First-principles data

r²SCAN on HSE06 geometries gives N on O's site next to Y on Ge's site in alpha-quartz GeO2 in P3121 (charge 0, spin 1, about C1 symmetry) a total germanium spin population of 0.00 electrons, a total nitrogen spin population of 1.85 electrons, a total oxygen spin population of 0.16 electrons and a total yttrium spin population of -0.01 electrons.